DFT results

1L MoS2 covered by amorphous Al2O3, O atom (bonded to 2 Al at 1.71 to 1.72 Å with an angle of 116°; 1.4 Å into the amorphous Al2O3 from the interface) in a stack | PBEsol ΔSCF on HSE06+D3(BJ) geometries (remark: atoms' shifts narrowly missed their lab check; one small model of the interface) | core-level O 1s binding-energy shift (relative to the mean line inside the amorphous Al2O3): -0.79 eV | initial-state part of the O 1s shift (relative to the mean line inside the amorphous Al2O3): -0.56 eV | final-state (screening) part of the O 1s shift (relative to the mean line inside the amorphous Al2O3): -0.23 eV
a-InGaZnO4 obtained at a quenching rate of 270 K ps⁻¹, O atom (of a hydroxyl; neighbours Ga at 1.86 Å (which has 4 O); H at 0.974 Å; 0.97 Å from the defect) at interstitial H (charge -1; as a hydroxyl; nearest metals Ga at 2.2 Å, Ga at 2.3 Å, Ga at 2.6 Å, Zn at 2.7 Å and Ga at 2.8 Å) | HSE06 ΔSCF on r2SCAN geometries (remark: a learned potential made the glass; metals trap two of the electrons, and in HSE06 such forms are almost never as stable as charge +1; includes a lasting rearrangement of the glass; without the cell's charged background, about 0.2 eV higher per unit of positive charge) | core-level O 1s binding-energy shift (relative to its element's mean in the defect-free film): 1.01 eV
clean NiAl(110) surface, O atom (bonded to 2 Al and Ni of the surface) of reacted CO2 (split into O (on Al and Ni) and CO (on Ni)), at a coverage of 1.08/nm² | RPBE ΔSCF on r2SCAN+rVV10 geometries (remark: not checked against measurements; other products may be lower) | core-level O 1s binding-energy shift (relative to O bonded to C in gaseous CO2, after adding the adsorbate-free surface's work function): -6.86 eV
dehydrated amorphous SiO2 with strained, exposed Si sites and 1.4 free OH/nm², O atom (in C3H7O; bonded to C, and to Si of the surface; accepting an H bond from O) of reacted iPrOH (split into C3H7O (on Si) and H (on O)), at a coverage of 0.69/nm² | HSE06 ΔSCF on r2SCAN+rVV10 geometries (remark: not checked against measurements; one small patch, and a learned potential made the glass; the surface is metastable, as it has a lower form; other products may be lower) | core-level O 1s binding-energy shift (relative to O bonded to H and C in gaseous iPrOH): -0.28 eV
amorphous Al2O3 on amorphous InGaZnO4, mean line of the regular O atoms inside the amorphous Al2O3 in a stack | PBEsol ΔSCF on HSE06 geometries (remark: one small model of the interface; the band offset between the layers probably has the wrong sign) | core-level O 1s binding-energy shift (relative to the mean line inside the amorphous InGaZnO4): 0.53 eV
monoclinic HfO2(001) on amorphous SiO2, O atom (bonded to 1 H at 0.97 Å and 2 Hf at 2.06 to 2.17 Å; bonded to the added H; 0.5 Å into the monoclinic HfO2 from the interface) at an O vacancy with added 2 H (charge +4; 0.9 Å into the amorphous SiO2 from the interface) in a stack | HSE06 ΔSCF (remark: atoms' shifts narrowly missed their lab check; one small model of the interface; includes a wider rearrangement of the stack; atoms move off their sites; the passivant doesn't stay bonded at the defect; the defect has rebonded away from its first site) | core-level O 1s binding-energy shift (relative to the same atom without the defect): 1.99 eV
β-Si3N4(0001) with 6.0 NH2 and 6.0 NH per nm², O atom (in C9H21O3Ti; bonded to C and Ti; one of 3 alike) of the adsorbed product of the step N-H* + Ti(OiPr)4 → N-Ti(OiPr)3* + iPrOH, coverage 0.67 per nm² | HSE06 ΔSCF on r2SCAN+rVV10 geometries (remark: not checked against measurements; the product may have lower forms) | core-level O 1s binding-energy shift (relative to O bonded to C and Ti in gaseous Ti(OiPr)4): -1.12 eV
In-Ga-Zn oxide (amorphous, 2:1:1 metal atomic ratio), O atom (neighbours Ga at 1.88 Å (which has 5 O), Zn at 1.95 Å (5 O), In at 2.06 Å (5 O)), non-defective cell, melt-quench realization 2 | LAK ΔSCF on r2SCAN geometries (remark: not checked against measurements; a learned potential made the glass) | core-level O 1s binding-energy shift (relative to its element's mean in the defect-free film): -0.62 eV
o-phase Hf0.5Zr0.5O2(100) on an amorphous Al2O3 layer, O atom (bonded to 3 Al at 1.75 to 2.01 Å; 2.0 Å into the amorphous Al2O3 from the interface) in a stack | HSE06 ΔSCF (remark: atoms' shifts narrowly missed their lab check; one small model of the interface; the alloy is an ordered stand-in; includes this model's interface dipole) | core-level O 1s binding-energy shift (relative to the mean line inside the orthorhombic Hf0.5Zr0.5O2): 0.30 eV
amorphous In-Ga-Zn oxide (In:Ga:Zn = 10:1:1), O atom (of a hydroxyl; neighbours In at 2.08 Å (which has 5 O), In at 2.13 Å (6 O); H at 0.970 Å; 0.97 Å from the defect) at interstitial H (charge +1; as a hydroxyl; nearest metals In at 2.5 Å, In at 2.7 Å, Ga at 2.7 Å, In at 2.8 Å and In at 2.9 Å) | HSE06 ΔSCF on r2SCAN geometries (remark: a learned potential made the glass; includes a lasting rearrangement of the glass; without the cell's charged background, about 0.2 eV higher per unit of positive charge) | core-level O 1s binding-energy shift (relative to its element's mean in the defect-free film): 1.43 eV
amorphous In-Ga-Zn oxide (In:Ga:Zn = 1:2:1), O atom (of a hydroxyl; neighbours In at 2.06 Å (which has 6 O), In at 2.17 Å (6 O); H at 0.985 Å; 0.98 Å from the defect) at interstitial H (charge -1; as a hydroxyl; nearest metals In at 2.5 Å, In at 2.6 Å, In at 2.6 Å, Ga at 2.9 Å and In at 3.0 Å) | LAK ΔSCF on r2SCAN geometries (remark: a learned potential made the glass; it may ionize in a larger cell; metals trap two of the electrons, and in HSE06 such forms are almost never as stable as charge +1; includes a lasting rearrangement of the glass; without the cell's charged background, about 0.2 eV higher per unit of positive charge) | core-level O 1s binding-energy shift (relative to its element's mean in the defect-free film): 0.70 eV
HfO2 on SiO2/Si(001), O atom (bonded to 3 Hf at 2.08 to 2.16 Å; 4.3 Å into the amorphous HfO2 from the SiO2/HfO2 interface nearest the channel's upper face) in a stack | HSE06 ΔSCF (remark: atoms' shifts narrowly missed their lab check; one small model of the interface; includes this model's interface dipole) | core-level O 1s binding-energy shift (relative to the mean line inside the amorphous SiO2 on the channel's upper face): -1.62 eV
bare Si(100) p(2×2) surface with tilted dimers, O atom (bonded to S, and to Si of the surface) of intact adsorbed SOCl2, at a coverage of 0.85/nm² | HSE06 ΔSCF on r2SCAN+rVV10 geometries (remark: not checked against measurements; at best metastable, as a reacted form is lower; a bond of the surface opens; less sure, as electrons probably drifted into a level that the hole pulls down) | core-level O 1s binding-energy shift (relative to O bonded to S in gaseous SOCl2): -1.80 eV
bare, unpassivated NiSi(010) (space group No. 62, Pnma setting, b shortest), O atom (in C3H5O; bonded to C, and to Si of the surface; accepting an H bond from O) of reacted EtCOOH (split into C3H5O (on Ni and Si) and OH (on Si)), at a coverage of 0.89/nm² | r2SCAN ΔSCF on r2SCAN+rVV10 geometries (remark: not checked against measurements; the thin slab distorts; the surface is metastable, as it has a lower form; other products may be lower) | core-level O 1s binding-energy shift (relative to O bonded to C in gaseous EtCOOH, after adding the adsorbate-free surface's work function): -1.94 eV | initial-state part of the O 1s shift (relative to O bonded to C in gaseous EtCOOH, after adding the adsorbate-free surface's work function): 1.60 eV | final-state (screening) part of the O 1s shift (relative to O bonded to C in gaseous EtCOOH, after adding the adsorbate-free surface's work function): -3.54 eV
rutile tin dioxide in P4_2/mnm, no. 136, H–vacancy defect pair (H_i–Vac_O), charge +1, atom: O with 3 Sn at 2.05 to 2.10 Å, 2.6 Å from the defect | r2SCAN ΔSCF (remark: such values missed their lab check; the H fills the vacancy) | core-level O 1s binding-energy shift (relative to the perfect crystal): 0.56 eV | initial-state part of the O 1s shift (relative to the perfect crystal): 0.69 eV | final-state (screening) part of the O 1s shift (relative to the perfect crystal): -0.13 eV
nitrided Si(110)/SiO2 stack, O atom (bonded to 2 Si at 1.59 to 1.60 Å with an angle of 147°; 5.8 Å into the amorphous SiO2 from the interface) in a stack | HSE06 ΔSCF (remark: atoms' shifts narrowly missed their lab check; one small model of the interface) | core-level O 1s binding-energy shift (relative to the mean line inside the amorphous SiO2): -0.08 eV
In-Ga-Zn oxide (amorphous, 2:1:2 metal atomic ratio), O atom (neighbours Ga at 1.85 Å (which has 4 O), Ga at 1.93 Å (5 O), In at 2.23 Å (5 O); 2.57 Å from the defect) at an O vacancy (charge 0; the missing O was bonded to 1 In, 1 Ga and 1 Zn; nearest metals Zn at 1.7 Å, In at 1.8 Å, Ga at 2.4 Å, Zn at 2.9 Å and In at 3.2 Å) | LAK ΔSCF on r2SCAN geometries (remark: not checked against measurements; a learned potential made the glass) | core-level O 1s binding-energy shift (relative to its element's mean in the defect-free film): 0.04 eV
In-Ga-Zn oxide (amorphous, 1:1:2 metal atomic ratio), O atom (neighbours Ga at 1.78 Å (which has 3 O), Zn at 1.96 Å (4 O), Zn at 2.02 Å (4 O); 3.41 Å from the defect) at an O vacancy (charge +2; the missing O was bonded to 1 In, 1 Ga and 2 Zn; nearest metals Zn at 2.4 Å, In at 2.5 Å, Zn at 2.7 Å, Zn at 2.9 Å and Ga at 3.0 Å) | r2SCAN ΔSCF (remark: not checked against measurements; a learned potential made the glass; includes a lasting rearrangement of the glass; without the cell's charged background, about 0.2 eV higher per unit of positive charge) | core-level O 1s binding-energy shift (relative to its element's mean in the defect-free film): 0.55 eV
4H-SiC in P63mc, interstitial O next to interstitial O, 4H polytype, charge 0, on the C site with 4 Si at 1.88 to 1.90 Å, atom: O with 1 C at 1.42 Å and 2 Si at 1.69 to 1.90 Å, part of the defect | HSE06 ΔSCF on r2SCAN geometries (remark: such values missed their lab check) | core-level O 1s binding-energy shift (relative to O on C's site at charge +2): -1.16 eV
H-terminated Si0.5Ge0.5(100)-(2×1) (one H per dimer atom), O atom (in C5H3F6O2; bonded to H and C; donating an H bond to O) of reacted hexafluoroacetylacetone (enol) (turned into C5H3F6O2 (with H from the slab, on Si)), at a coverage of 0.82/nm² | HSE06 ΔSCF on r2SCAN+rVV10 geometries (remark: not checked against measurements; one random arrangement of the alloy; other products may be lower) | core-level O 1s binding-energy shift (relative to O bonded to H and C in gaseous Hhfac): -2.31 eV
bare Cu(100) slab, O atom (in ClMoO2; bonded to Mo, and to 2 Cu of the surface) of reacted MoO2Cl2 (split into ClMoO2 (on Cu) and Cl (on Cu)), at a coverage of 0.99/nm² | r2SCAN ΔSCF on r2SCAN+rVV10 geometries (remark: not checked against measurements; other products may be lower) | core-level O 1s binding-energy shift (relative to O bonded to Mo in gaseous MoO2Cl2, after adding the adsorbate-free surface's work function): -3.46 eV | initial-state part of the O 1s shift (relative to O bonded to Mo in gaseous MoO2Cl2, after adding the adsorbate-free surface's work function): -0.33 eV | final-state (screening) part of the O 1s shift (relative to O bonded to Mo in gaseous MoO2Cl2, after adding the adsorbate-free surface's work function): -3.13 eV
amorphous-phase In2O3, O atom (neighbours In at 2.04 Å (which has 5 O), In at 2.06 Å (6 O), In at 2.09 Å (5 O)), non-defective cell, melt-quench realization 2 | HSE06 ΔSCF on r2SCAN geometries (remark: not checked against measurements; a learned potential made the glass) | core-level O 1s binding-energy shift (relative to its element's mean in the defect-free film): -0.24 eV
amorphous Ga-Zn oxide (Ga:Zn = 5:1), O atom (neighbours Ga at 1.91 Å (which has 5 O), Ga at 1.92 Å (5 O), Zn at 2.02 Å (5 O); 2.94 Å from the defect) at an O vacancy (charge 0; the missing O was bonded to 2 Ga and 2 Zn; nearest metals Ga at 1.5 Å, Ga at 1.7 Å, Zn at 2.5 Å, Zn at 2.6 Å and Ga at 3.3 Å) | r2SCAN ΔSCF (remark: not checked against measurements; a learned potential made the glass) | core-level O 1s binding-energy shift (relative to its element's mean in the defect-free film): -0.52 eV
bare Rh(111) slab, O atom (in CO; bonded to C) of reacted COS (split into CO (on Rh) and S (on Rh)), at a coverage of 1.01/nm² | r2SCAN ΔSCF on r2SCAN+rVV10 geometries (remark: not checked against measurements; other products may be lower) | core-level O 1s binding-energy shift (relative to O bonded to C in gaseous COS, after adding the adsorbate-free surface's work function): -4.98 eV | initial-state part of the O 1s shift (relative to O bonded to C in gaseous COS, after adding the adsorbate-free surface's work function): -1.00 eV | final-state (screening) part of the O 1s shift (relative to O bonded to C in gaseous COS, after adding the adsorbate-free surface's work function): -3.98 eV
indium zinc oxide (amorphous, 1 In per 2 Zn), O atom (neighbours In at 2.07 Å (which has 5 O), In at 2.16 Å (6 O), In at 2.19 Å (5 O), In at 2.24 Å (5 O); 2.63 Å from the defect) at interstitial H (charge -1; as H on metal; nearest metals In at 1.9 Å, In at 1.9 Å, In at 3.1 Å, Zn at 3.1 Å and Zn at 3.2 Å) | LAK ΔSCF on r2SCAN geometries (remark: not checked against measurements; a learned potential made the glass; usually not the lowest form at this charge; without the cell's charged background, about 0.2 eV higher per unit of positive charge) | core-level O 1s binding-energy shift (relative to its element's mean in the defect-free film): -0.02 eV
In-Ga-Zn oxide (amorphous, 2:1:3 metal atomic ratio), O atom (neighbours Ga at 1.85 Å (which has 4 O), Ga at 1.86 Å (5 O), Zn at 1.91 Å (4 O)), non-defective cell, melt-quench realization 1 | r2SCAN ΔSCF (remark: not checked against measurements; a learned potential made the glass) | core-level O 1s binding-energy shift (relative to its element's mean in the defect-free film): 0.53 eV
amorphous HfO2 on amorphous InGa3Zn2O8, O atom (bonded to 2 Hf at 1.96 to 2.14 Å, 1 Ga at 2.30 Å and 1 In at 2.44 Å; 0.3 Å into the amorphous InGa3Zn2O8 from the interface) in a stack | r2SCAN ΔSCF on HSE06 geometries (remark: atoms' shifts narrowly missed their lab check; one small model of the interface) | core-level O 1s binding-energy shift (relative to the mean line inside the amorphous InGa3Zn2O8): -0.95 eV
In-Ga-Zn oxide (amorphous, 3:1:2 metal atomic ratio), O atom (neighbours In at 2.08 Å (which has 5 O), In at 2.10 Å (5 O), In at 2.16 Å (5 O)), non-defective cell, melt-quench realization 1 | LAK ΔSCF on r2SCAN geometries (remark: not checked against measurements; a learned potential made the glass) | core-level O 1s binding-energy shift (relative to its element's mean in the defect-free film): -0.26 eV
indium zinc oxide (amorphous, 1 In per 1 Zn), O atom (neighbours In at 2.09 Å (which has 5 O), In at 2.19 Å (6 O), In at 2.28 Å (6 O), In at 2.34 Å (5 O); 2.37 Å from the defect) at an O vacancy (charge +2; the missing O was bonded to 3 In and 1 Zn; nearest metals Zn at 2.1 Å, In at 2.2 Å, In at 2.5 Å, In at 2.7 Å and Zn at 3.4 Å) | LAK ΔSCF on r2SCAN geometries (remark: not checked against measurements; a learned potential made the glass; without the cell's charged background, about 0.2 eV higher per unit of positive charge) | core-level O 1s binding-energy shift (relative to its element's mean in the defect-free film): 0.26 eV
hydroxylated (-111) face of monoclinic-phase ZrO2 bearing 4.5 bridging OH groups per square nanometer, O atom (bonded to H and C, and to Zr of the surface; donating an H bond to O) of intact adsorbed HCOOH, at a coverage of 0.75/nm² | r2SCAN ΔSCF on r2SCAN+rVV10 geometries (remark: not checked against measurements; at best metastable, as a reacted form is lower; a bond of the surface opens) | core-level O 1s binding-energy shift (relative to O bonded to H and C in gaseous HCOOH): -3.46 eV | initial-state part of the O 1s shift (relative to O bonded to H and C in gaseous HCOOH): -1.34 eV | final-state (screening) part of the O 1s shift (relative to O bonded to H and C in gaseous HCOOH): -2.12 eV
monoclinic ZrO2(010) between TiN(001) electrodes with 5.5 more O per nm², O atom (bonded to 4 Zr at 2.16 to 2.46 Å; 2.8 Å from the defect's centre; 4.4 Å into the monoclinic ZrO2(010) from the electrode's outer plane) at Cl on O's site (2.1 Å into the monoclinic ZrO2(010) from the electrode's outer plane) in a stack | r2SCAN ΔSCF (remark: atoms' shifts narrowly missed their lab check; one small model of the interface) | core-level O 1s binding-energy shift (relative to the same atom without the defect): -0.29 eV
In-Ga-Zn oxide (amorphous, 1:3:2 metal atomic ratio), O atom (of a hydroxyl; neighbours Ga at 1.92 Å (which has 5 O), In at 2.18 Å (5 O); H at 0.980 Å; 0.98 Å from the defect) at interstitial H (charge +1; as a hydroxyl; nearest metals Ga at 2.5 Å, In at 2.6 Å, Zn at 2.7 Å, Ga at 2.9 Å and Ga at 3.3 Å) | r2SCAN ΔSCF (remark: a learned potential made the glass; without the cell's charged background, about 0.2 eV higher per unit of positive charge) | core-level O 1s binding-energy shift (relative to its element's mean in the defect-free film): 1.25 eV